Simulation summary

TiF3 in C2/c by r²SCAN+U -> crystal density 3.15 g/cm³, energy relative to the most stable decomposition products -182 meV/atom; vs measured: TiF3 (hexagonal, R-3c): density 2.98 g/cm³ (298 K)
Sr₈Pa₃IrF₄₄ in P1, no. 1, treated as non-magnetic by DFT (r2SCAN) -> crystal density 4.80 g/cm³, cohesive energy per atom 4.70 eV atom⁻¹
spinel mercury chromite by DFT (r2SCAN) -> crystal density 7.46 g/cm³, energy relative to the most stable decomposition products 45 meV/atom, cohesive energy per atom 4.51 eV atom⁻¹; vs measured: density 7540 kg/m³ (cubic F)
CuNb8Mo3O30(O2) in P1 by DFT (r2SCAN) -> crystal density 4.35 g/cm³, energy relative to the most stable decomposition products 100 meV/atom, cohesive energy per atom 6.06 eV atom⁻¹
delafossite copper aluminum oxide in R3̄m, no. 166 by r²SCAN+rVV10 -> crystal density 5.18 g/cm³, energy relative to the most stable decomposition products -20 meV/atom, cohesive energy per atom 5.72 eV atom⁻¹; vs measured: density 5.104 g/cm³ (rhombohedral, X-ray)
CNAS (Ca₃Al₃NbSi₂O₁₄) by DFT (r2SCAN) -> crystal density 3.49 g/cm³, energy relative to the most stable decomposition products 17 meV/atom, cohesive energy per atom 6.42 eV atom⁻¹
LiWSbO₆ in Pna2₁, no. 33 by DFT (r2SCAN) -> crystal density 6.08 g/cm³, energy relative to the most stable decomposition products 170 meV/atom, cohesive energy per atom 5.13 eV atom⁻¹
Ho₄Mg₃Ni₂ in P2/m, no. 10 by DFT (r2SCAN) -> crystal density 6.71 g/cm³, energy relative to the most stable decomposition products -5 meV/atom, total DOS at the Fermi energy 0.66 per eV per atom
Ba₂Zr₃ReF₂₀ in P1, no. 1 by DFT (r2SCAN) -> crystal density 4.63 g/cm³, energy relative to the most stable decomposition products 50 meV/atom, cohesive energy per atom 5.53 eV atom⁻¹
MnCoSn₄ in I422, no. 97 by DFT (r2SCAN) -> crystal density 8.38 g/cm³, energy relative to the most stable decomposition products 126 meV/atom, cohesive energy per atom 3.44 eV atom⁻¹, total DOS at the Fermi energy 0.26 per eV per atom
Mg₅Pd in P6̄2m, no. 189 by DFT (r2SCAN) -> crystal density 3.25 g/cm³, energy relative to the most stable decomposition products 61 meV/atom, cohesive energy per atom 2.34 eV atom⁻¹, total DOS at the Fermi energy 0.36 per eV per atom
Zn₇Fe₄Sn(PO₄)₈ in P1, no. 1 by r²SCAN+U -> crystal density 4.03 g/cm³, energy relative to the most stable decomposition products 38 meV/atom
lanthanum pentaphosphide in P2₁/m, no. 11 by DFT (r2SCAN) -> crystal density 3.72 g/cm³, energy relative to the most stable decomposition products -14 meV/atom, cohesive energy per atom 4.18 eV atom⁻¹
Ni3Sn-type ZrNi₃ by DFT (PBEsol) -> crystal density 8.79 g/cm³, energy relative to the most stable decomposition products -32 meV/atom, total DOS at the Fermi energy 0.35 per eV per atom; vs measured: density 8.3 g/cm³
phosphorus trioxide in Fd3̄m, no. 227, treated as non-magnetic by DFT (r2SCAN) -> crystal density 1.96 g/cm³, cohesive energy per atom 4.66 eV atom⁻¹; vs measured: P2O3 (monoclinic, P21/m): density 2.135 g/cm³; P4O6 (P21/m): cohesive energy 4393.7 kJ/mol (enthalpy of atomisation at 298 K)
ε-Ag3Sn in Pmmn by DFT (r2SCAN) -> crystal density 9.75 g/cm³, energy relative to the most stable decomposition products 18 meV/atom, total DOS at the Fermi energy 0.26 per eV per atom; vs measured: density 9.93 g/cm³ (Cu3Ti type (oP8))